First-principles data

When the aqueous conversion of [Cd(C6H4O2)(H2O)3] (trigonal bipyramidal, singlet, ligand bound by 2 phenolic O) to [Cd(C6H5O2)(OH)(H2O)3] (trigonal bipyramidal, singlet, ligand bound by 1 phenolic O, protonated at phenolic O) (balanced by liquid water; ligand, in any protonation state: catecholate) is calculated with ωB97M-V/SMD//B3LYP-D4 with 12 explicit outer waters and a learned potential's vibrations (remark: not checked against measurements; unsure by about 10 kJ/mol), the standard free energy change ΔG° at 25 °C is 49.0 kJ/mol.
When the aqueous conversion of [Pb(NH2OH)(OH)(H2O)4]⁺ (distorted pentagonal pyramidal, singlet, ligand bound by 1 amine N, protonated at O on N) to [Pb(NH2OH)(OH)(H2O)2]⁺ (seesaw, singlet, ligand bound by 1 amine N, protonated at O on N) (balanced by liquid water; ligand, in any protonation state: hydroxylamine) is calculated with r²SCAN-D4/SMD//B3LYP-D4 with no outer waters (remark: not checked against measurements), the standard free energy change ΔG° at 25 °C is -20.9 kJ/mol.
We ran r²SCAN-D4/SMD//B3LYP-D4 with no outer waters on the aqueous conversion of [Mn(OH)2(H2O)3] (distorted trigonal bipyramidal, sextet) to [Mn(OH)2(H2O)] (trigonal planar, sextet) (balancing H2O in the liquid state) (remark: not checked against measurements) and found that its standard free energy change ΔG° at 25 °C is 21.7 kJ/mol.
When the aqueous conversion of [Mn(NH3)6]³⁺ (octahedral, quintet) to [Mn(NH3)6]³⁺ (octahedral, triplet) is calculated with ωB97M-V/SMD//B3LYP-D4 with no outer waters (remark: not checked against measurements), the standard free energy change ΔG° at 25 °C is 21.6 kJ/mol.
When the aqueous conversion of [TaO(C3H2O4)(OH)2(H2O)]⁻ (distorted octahedral, singlet, ligand bound by 2 carboxyl O) to [Ta(C3H2O4)(OH)4]⁻ (octahedral, singlet, ligand bound by 2 carboxyl O) (balanced by liquid water; ligand, in any protonation state: malonate) is calculated with LC-ωPBE-D3(BJ)/SMD//B3LYP-D4 with no outer waters (remark: not checked against measurements), the standard free energy change ΔG° at 25 °C is -7.3 kJ/mol.
We ran LC-ωPBE-D3(BJ)/SMD//B3LYP-D4 with no outer waters on the aqueous conversion of [Hf(C10H12N2O8)(H2O)2] (dodecahedral, singlet, ligand bound by 2 amine N and 4 carboxyl O) to [Hf(C10H12N2O8)(H2O)] (pentagonal bipyramidal, singlet, ligand bound by 2 amine N and 4 carboxyl O) (balanced by liquid water; ligand, in any protonation state: ethylenediaminetetraacetate) (remark: not checked against measurements) and found that its standard free energy change ΔG° at 25 °C is 13.0 kJ/mol.
When the aqueous conversion of [Pb(C2H3O2)(H2O)3]⁺ (roughly square pyramidal, singlet, ligand bound by 2 carboxyl O) to [Pb(C2H3O2)(H2O)4]⁺ (square pyramidal, singlet, ligand bound by 1 carboxyl O) (balanced by liquid water; ligand, in any protonation state: acetate) is calculated with PBE0-D3(BJ)/SMD//B3LYP-D4 with no outer waters (remark: not checked against measurements), the standard free energy change ΔG° at 25 °C is 13.2 kJ/mol.
We ran ωB97M-V/SMD//B3LYP-D4 with no outer waters on the aqueous conversion of [Ti(OH)4(H2O)2] (distorted octahedral, singlet) to [Ti(OH)4] (tetrahedral, singlet) (balancing H2O in the liquid state) (remark: not checked against measurements) and found that its standard free energy change ΔG° at 25 °C is -23.2 kJ/mol.
We ran r²SCAN-D4/SMD//B3LYP-D4 with no outer waters on the aqueous conversion of [ZrF(OH)(H2O)6]²⁺ (dodecahedral, singlet) to [ZrF(OH)(H2O)4]²⁺ (octahedral, singlet) (balancing H2O in the liquid state) (remark: not checked against measurements) and found that its standard free energy change ΔG° at 25 °C is 10.3 kJ/mol.
We ran r²SCAN-D4/SMD//B3LYP-D4 with no outer waters on the aqueous conversion of [Mn(HO2)2(H2O)4] (octahedral, sextet, ligand bound by 2 O, protonated at O ×2) to [Mn(HO2)2(H2O)3] (trigonal bipyramidal, sextet, ligand bound by 2 O, protonated at O ×2) (balanced by liquid water; ligand, in any protonation state: peroxide) (remark: not checked against measurements) and found that its standard free energy change ΔG° at 25 °C is -1.0 kJ/mol.
We ran LC-ωPBE-D3(BJ)/SMD//B3LYP-D4 with no outer waters on the aqueous conversion of [YF3(H2O)4] (capped octahedral, singlet) to [YF3(H2O)5] (dodecahedral, singlet) (balancing H2O in the liquid state) (remark: not checked against measurements) and found that its standard free energy change ΔG° at 25 °C is 15.6 kJ/mol.
We ran ωB97M-V/SMD//B3LYP-D4 with no outer waters on the aqueous conversion of [CrCl(H2O)4]⁺ (square pyramidal, quintet) to [CrCl(H2O)3]⁺ (square planar, quintet) (balancing H2O in the liquid state) (remark: not checked against measurements) and found that its standard free energy change ΔG° at 25 °C is 12.7 kJ/mol.
We ran PBE0-D3(BJ)/SMD//B3LYP-D4 with no outer waters on the aqueous conversion of [SrCl(H2O)7]⁺ (square antiprismatic, singlet) to [SrCl(H2O)6]⁺ (pentagonal bipyramidal, singlet) (balancing H2O in the liquid state) (remark: not checked against measurements) and found that its standard free energy change ΔG° at 25 °C is -0.4 kJ/mol.
We ran ωB97M-V/SMD//B3LYP-D4 with no outer waters on the aqueous conversion of [YF4(OH)(H2O)2]²⁻ (pentagonal bipyramidal, singlet) to [YF4(OH)]²⁻ (trigonal bipyramidal, singlet) (balancing H2O in the liquid state) (remark: not checked against measurements) and found that its standard free energy change ΔG° at 25 °C is -13.5 kJ/mol.
When the aqueous conversion of [Zn(C2H7NO)(H2O)4]²⁺ (octahedral, singlet, ligand bound by 1 alcohol OH and 1 amine N, protonated at coordinated alcohol O) to [Zn(C2H7NO)(H2O)5]²⁺ (octahedral, singlet, ligand bound by 1 amine N, protonated at alcohol O) (balanced by liquid water; ligand, in any protonation state: ethanolamine) is calculated with ωB97M-V/SMD//B3LYP-D4 with 12 explicit outer waters and a learned potential's vibrations (remark: not checked against measurements; unsure by about 10 kJ/mol), the standard free energy change ΔG° at 25 °C is 16.0 kJ/mol.
We ran ωB97M-V/SMD//B3LYP-D4 with no outer waters on the aqueous conversion of [Cu(C2O4)(H2O)4] (octahedral, doublet, ligand bound by 2 carboxyl O) to [Cu(C2O4)(H2O)2] (square planar, doublet, ligand bound by 2 carboxyl O) (balanced by liquid water; ligand, in any protonation state: oxalate) (remark: not checked against measurements) and found that its standard free energy change ΔG° at 25 °C is 5.0 kJ/mol.
When the aqueous conversion of [Ti(H2O)6]³⁺ (octahedral, doublet) to [Ti(H2O)7]³⁺ (capped trigonal prismatic, doublet) (balancing H2O in the liquid state) is calculated with ωB97M-V/SMD//B3LYP-D4 with 12 explicit outer waters and a learned potential's vibrations (remark: not checked against measurements; unsure by about 10 kJ/mol), the standard free energy change ΔG° at 25 °C is 13.0 kJ/mol.
When the aqueous conversion of [Cu(C6H4O2)(H2O)2] (distorted tetrahedral, doublet, ligand bound by 2 phenolic O) to [Cu(C6H5O2)(OH)(H2O)] (square planar, doublet, ligand bound by 1 phenolic O and 1 phenolic OH, protonated at coordinated phenolic O) (balanced by liquid water; ligand, in any protonation state: catecholate) is calculated with LC-ωPBE-D3(BJ)/SMD//B3LYP-D4 with no outer waters (remark: not checked against measurements; a ligand is largely a radical, so the oxidation state is only formal), the standard free energy change ΔG° at 25 °C is 16.0 kJ/mol.
When the aqueous conversion of [InI(H2O)5]²⁺ (octahedral, singlet) to [InI(H2O)6]²⁺ (pentagonal bipyramidal, singlet) (balanced by liquid water) is calculated with r²SCAN-D4/SMD//B3LYP-D4 with no outer waters (remark: not checked against measurements), the standard free energy change ΔG° at 25 °C is 14.6 kJ/mol.
We ran LC-ωPBE-D3(BJ)/SMD//B3LYP-D4 with no outer waters on the aqueous conversion of [Cu(C3H6NO2)(H2O)4]⁺ (octahedral, doublet, ligand bound by 1 amine N and 1 carboxyl O) to [Cu(C3H6NO2)(H2O)2]⁺ (square planar, doublet, ligand bound by 1 amine N and 1 carboxyl O) (balanced by liquid water; ligand, in any protonation state: L-alaninate) (remark: not checked against measurements) and found that its standard free energy change ΔG° at 25 °C is -2.0 kJ/mol.
We ran LC-ωPBE-D3(BJ)/SMD//B3LYP-D4 with no outer waters on the aqueous conversion of [Al(C2H3O2)3(H2O)3] (octahedral, singlet, ligand bound by 3 carboxyl O) to [Al(C2H3O2)3(H2O)2] (octahedral, singlet, ligand bound by 4 carboxyl O) (balanced by liquid water; ligand, in any protonation state: acetate) (remark: not checked against measurements) and found that its standard free energy change ΔG° at 25 °C is 2.2 kJ/mol.
When the aqueous conversion of [Mg(NH2OH)(OH)(H2O)4]⁺ (octahedral, singlet, ligand bound by 1 amine N, protonated at O on N) to [Mg(NH2OH)(OH)(H2O)3]⁺ (trigonal bipyramidal, singlet, ligand bound by 1 amine N, protonated at O on N) (balanced by liquid water; ligand, in any protonation state: hydroxylamine) is calculated with ωB97M-V/SMD//B3LYP-D4 with no outer waters (remark: not checked against measurements), the standard free energy change ΔG° at 25 °C is 20.0 kJ/mol.
When the aqueous conversion of [Al(C6H4O2)2(H2O)2]⁻ (octahedral, singlet, ligand bound by 4 phenolic O) to [Al(C6H4O2)2(H2O)]⁻ (trigonal bipyramidal, singlet, ligand bound by 4 phenolic O) (balanced by liquid water; ligand, in any protonation state: catecholate) is calculated with r²SCAN-D4/SMD//B3LYP-D4 with no outer waters (remark: not checked against measurements), the standard free energy change ΔG° at 25 °C is 2.8 kJ/mol.
We ran ωB97M-V/SMD//B3LYP-D4 with no outer waters on the aqueous conversion of [ZnI(H2O)5]⁺ (octahedral, singlet) to [ZnI(H2O)3]⁺ (tetrahedral, singlet) (balancing H2O in the liquid state) (remark: not checked against measurements) and found that its standard free energy change ΔG° at 25 °C is 1.2 kJ/mol.
When the aqueous conversion of [In(C2H3N)(H2O)5]³⁺ (octahedral, singlet, ligand bound by 1 N) to [In(C2H3N)(H2O)6]³⁺ (pentagonal bipyramidal, singlet, ligand bound by 1 N) (balanced by liquid water; ligand, in any protonation state: acetonitrile) is calculated with ωB97M-V/SMD//B3LYP-D4 with no outer waters (remark: not checked against measurements), the standard free energy change ΔG° at 25 °C is 18.8 kJ/mol.
When the aqueous conversion of [Y(HO2)(H2O)6]²⁺ (dodecahedral, singlet, ligand bound by 1 O and 1 OH, protonated at coordinated O) to [Y(HO2)(H2O)8]²⁺ (capped square antiprismatic, singlet, ligand bound by 1 O, protonated at O) (balanced by liquid water; ligand, in any protonation state: peroxide) is calculated with ωB97M-V/SMD//B3LYP-D4 with 12 explicit outer waters and a learned potential's vibrations (remark: not checked against measurements; unsure by about 10 kJ/mol), the standard free energy change ΔG° at 25 °C is 24.0 kJ/mol.
When the aqueous conversion of [TiCl(H2O)5]³⁺ (octahedral, singlet) to [TiCl(H2O)7]³⁺ (square antiprismatic, singlet) (balanced by liquid water) is calculated with LC-ωPBE-D3(BJ)/SMD//B3LYP-D4 with no outer waters (remark: not checked against measurements), the standard free energy change ΔG° at 25 °C is 41.7 kJ/mol.
When the aqueous conversion of [In(C4H4O5)(H2O)3]⁺ (octahedral, singlet, ligand bound by 1 alcohol OH and 2 carboxyl O, protonated at coordinated alcohol O) to [In(C4H5O5)(OH)(H2O)4]⁺ (octahedral, singlet, ligand bound by 1 carboxyl O, protonated at alcohol O and carboxyl O) (balanced by liquid water; ligand, in any protonation state: L-malate) is calculated with r²SCAN-D4/SMD//B3LYP-D4 with no outer waters (remark: not checked against measurements), the standard free energy change ΔG° at 25 °C is 18.7 kJ/mol.
We ran ωB97M-V/SMD//B3LYP-D4 with no outer waters on the aqueous conversion of [Y(OH)(H2O)7]²⁺ (dodecahedral, singlet) to [Y(OH)(H2O)6]²⁺ (pentagonal bipyramidal, singlet) (balanced by liquid water) (remark: not checked against measurements) and found that its standard free energy change ΔG° at 25 °C is 4.7 kJ/mol.
We ran PBE0-D3(BJ)/SMD//B3LYP-D4 with no outer waters on the aqueous conversion of [WO2(C3H2O4)(OH)2]²⁻ (distorted octahedral, singlet, ligand bound by 2 carboxyl O) to [WO3(C3H2O4)]²⁻ (trigonal bipyramidal, singlet, ligand bound by 2 carboxyl O) (balanced by liquid water; ligand, in any protonation state: malonate) (remark: not checked against measurements) and found that its standard free energy change ΔG° at 25 °C is 7.5 kJ/mol.
We ran ωB97M-V/SMD//B3LYP-D4 with no outer waters on the aqueous conversion of [Cu(CHO2)(H2O)2] (distorted T-shaped, singlet, ligand bound by 1 carboxyl O) to [Cu(CHO2)(H2O)] (linear, singlet, ligand bound by 1 carboxyl O) (balanced by liquid water; ligand, in any protonation state: formate) (remark: not checked against measurements) and found that its standard free energy change ΔG° at 25 °C is -8.0 kJ/mol.
When the aqueous conversion of [Zn(HPO4)(H2O)5] (octahedral, singlet, ligand bound by 1 phosphoryl O, protonated at phosphoryl O) to [Zn(HPO4)(H2O)4] (trigonal bipyramidal, singlet, ligand bound by 1 phosphoryl O, protonated at phosphoryl O) (balanced by liquid water; ligand, in any protonation state: phosphate) is calculated with r²SCAN-D4/SMD//B3LYP-D4 with no outer waters (remark: not checked against measurements), the standard free energy change ΔG° at 25 °C is 10.0 kJ/mol.